Task: estimate the DFT-r2SCAN result for the (311) surface of Co15Ga16Sn (Fm-3m).
Answer: surface energy per unit area 1.33 J m⁻²

Task: estimate the DFT-r2SCAN result for orthorhombic La2O2Te (Amm2, No. 38).
Answer: formation energy -3.25 eV/atom

Q: What does a learned potential, on a structure that the potential relaxed and DFT didn't give for Cu7O8 (P-1)?
A: The volume after relaxation with a machine-learning interatomic potential instead of DFT is 9.70 Å^3/atom, the ΔEf with both energy and relaxation from an ML potential instead of DFT is -0.620 eV/atom and the energy relative to competing phases from a machine-learning potential, on a geometry optimized with the potential but not with DFT is 96 meV/atom.

Q: What does r2SCAN+rVV10 give for tetragonal B2F6Te (P4_1, No. 76)?
A: The volumetric mass density is 2.86 g/cc and the cohesive energy per atom is 4.90 eV/atom.

Task: estimate the DFT-r2SCAN result for Cs11La13N2Se3S20 (P1).
Answer: ion-clamped dielectric constant (r²SCAN) 4.75

Q: What does DFT-r2SCAN give for monoclinic K-Pd-Hg compound K3Pd8Hg (Cm, No. 8)?
A: The computed band gap is 0.00 eV.

Q: What does G0W0 with the Bethe-Salpeter equation (from r2SCAN) give for orthorhombic cesium lead telluride (Cs2PbTe2) (Ibam, No. 72)?
A: The computed Eg^opt (G0W0+BSE) is 2.23 eV, the lowest direct excitonic transition energy from G₀W₀ and the Bethe–Salpeter equation is 2.23 eV and the computed binding energy of the exciton associated with the optical gap is 0.51 eV.

Task: estimate the r2SCAN+rVV10 result for Mg2HgTe3 (Cc).
Answer: volumetric mass density 5.17 g/cc, ΔE vs. competing phases 12 meV/atom and cohesive energy per atom 2.71 eV/atom

Task: estimate the HSE06+D3 result for AsP3S6 (Pc).
Answer: computed smallest direct gap 3.01 eV, computed SOC-corrected band gap 2.92 eV, volumetric mass density 2.81 g/cc and ΔE vs. competing phases 30 meV/atom

Task: estimate the r2SCAN+rVV10 result for the (001) orthorhombic Cs-Pt-In compound Cs2Pt2In surface (Immm, No. 71).
Answer: surface energy per unit area 0.22 J m⁻²

Task: estimate the DFT-r2SCAN result for orthorhombic Ba-Mg-In compound Ba6Mg20In3 (Imm2, No. 44).
Answer: maximum local magnetic moment 0.03 μ_B, μ_0M_s 0.01 T and absolute value of the spin polarization at EF 1 %

Q: What does DFT-r2SCAN give for triclinic Hf4LiLuO39Zr15 (P1, No. 1)?
A: The rigidity modulus is 91 GPa and the elastic modulus (E) is 236 GPa.

Q: What does r2SCAN+rVV10 give for monoclinic barium iridium oxide (Ba3IrO6) (P2_1/c, No. 14)?
A: The bulk modulus is 100 GPa.

Q: What does r2SCAN+U+rVV10 give for trigonal lithium nickel oxide (Li2Ni4O5) (P-3m1, No. 164)?
A: The maximum local magnetic moment is 1.67 μ_B, the μ_0M_s is 0.00 T and the energetic preference for ferromagnetism over the lowest-lying alternative ordering is -81 meV per magnetic atom.

Task: estimate the r2SCAN+rVV10 result for the point defect v_Se^{×} in tetragonal Ge2RaSeSi2Sr2 (I4cm, No. 108) (selenium-rich environment).
Answer: E_form 4.50 eV

Task: estimate the r2SCAN+rVV10 result for triclinic CsLi9Na2O30Si12 (P-1, No. 2).
Answer: cell volume per atom 13.0 Å^3/atom

Q: What does r2SCAN+U give for NiMo2O7 (P21)?
A: The rigidity modulus is 18 GPa and the elastic modulus (E) is 45 GPa.

Q: What does DFT-r2SCAN give for the (101) face of tetragonal calcium lanthanum aluminum oxide (CaLaAlO4) (I4mm, No. 107)?
A: The surface energy per unit area is 1.47 J m⁻².

Task: estimate the r2SCAN+rVV10 result for the (100) surface of Pb3Ti2O7 (Cmc21) (atoms: as cut, against: water).
Answer: ionisation potential from a semi-local functional 4.87 eV and E_vac − E_CBM (semilocal DFT) 2.25 eV

Task: estimate the r2SCAN+rVV10 result for NaGeSi2As3 (C2/m).
Answer: rigidity modulus 12 GPa and elastic modulus (E) 31 GPa

Q: What does DFT-r2SCAN give for hexagonal zirconium tungsten germanide (ZrWGe4) (P6_422, No. 181)?
A: The bulk modulus is 150 GPa.

Task: estimate the r2SCAN+rVV10 result for the point defect H_i in tetragonal CdMg3Sb4Sc4Te4 (P4/mmm, No. 123).
Answer: binding energy Eb of one inserted H atom -0.91 eV, relaxation volume of one H interstitial 2.4 Å^3 and net cell magnetic moment change ΔM for one added H atom 0.00 μ_B

Task: estimate the DFT-PBEsol result for triclinic Lu15MgO40SbTi7 (P1, No. 1) (compare: mixture).
Answer: V0 (PBEsol) 13.75 Å^3/atom and PBEsol formation enthalpy ΔHf at 0 K -3.279 eV/atom

Q: What does DFT-r2SCAN give for triclinic N2OTi2 (P1, No. 1)?
A: The bulk modulus is 231 GPa.

Q: What does r2SCAN+D4 give for monoclinic bismuth mercury oxide (Bi2HgO4) (C2/m, No. 12)?
A: The exfoliation energy (E_exf) is 31.1 meV/Å^2 and the exfoliation energy E_exf (dispersion term omitted) is 17.3 meV/Å^2.

Task: estimate the DFT-HSE06 result for monoclinic bismuth copper tungsten oxide (BiCuW2O8) (P2/c, No. 13).
Answer: formation energy -1.72 eV/atom

Task: estimate the DFT-r2SCAN result for rhombohedral cadmium tin oxide (CdSnO3) (R3c, No. 161).
Answer: net magnetization 0.00 μB per atom

Task: estimate the DFT-r2SCAN result for triclinic As24BeGe16MnP8Zn14 (P1, No. 1).
Answer: computed band gap 0.97 eV

Q: What does DFT-r2SCAN give for trigonal cesium scandium telluride (Cs2Sc9Te12) (P-31m, No. 162)?
A: The rigidity modulus is 19 GPa and the elastic modulus (E) is 48 GPa.

Q: What does DFT-r2SCAN give for the (061) face of orthorhombic yttrium technetium silicide (YTcSi2) (Cmcm, No. 63)?
A: The surface energy per unit area is 1.43 J m⁻².

Q: What does DFT-HSE06 give for BiTeOF7 (Cc)?
A: The formation energy is -2.03 eV/atom.

Task: estimate the DFT-r2SCAN result for the (100) triclinic AsBiNiO5 surface (P-1, No. 2).
Answer: ionization energy 5.41 eV